Simulation summary

Q: What does HSE06 give for F vacancy in CsAu2F7 in C2/c (site 8f at 0.13 0.03 0.05)?
A: The (0/+1) donor level above the valence band is 1.68 eV, the (0/+1) donor level below the conduction band is 2.33 eV, the (-1/0) acceptor level above the valence band is 3.32 eV and the (-1/0) acceptor level below the conduction band is 0.69 eV.